DFT results

Task: estimate the HSE06 result for C on Si's site next to Cl on C's site in 4H-SiC [P63mc] (4H polytype, charge 0, spin 1/2, on the hexagonal site of C and the quasi-cubic site of Si, about Cs symmetry, nucleus: Si with 4 C at 1.88 to 1.89 Å, 2.65 Å from the atom with the most spin) (remark: the isotropic part lacks core polarization).
Answer: ²⁹Si principal hyperfine coupling constant (smallest in magnitude) -22.3 MHz, ²⁹Si principal hyperfine coupling constant (intermediate in magnitude) -22.3 MHz and largest-magnitude principal value of the ²⁹Si hyperfine tensor -25.7 MHz

Task: estimate the HSE06 result for Au_Si–Li_i in c-silicon (charge -1, spin 1/2, about C1 symmetry, nucleus: Si with 4 Si at 2.36 to 2.37 Å, 3.86 Å from the atom with the most spin) (remark: the isotropic part lacks core polarization).
Answer: ²⁹Si principal hyperfine coupling constant (smallest in magnitude) -20.5 MHz, ²⁹Si principal hyperfine coupling constant (intermediate in magnitude) -21.1 MHz and largest-magnitude principal value of the ²⁹Si hyperfine tensor -32.7 MHz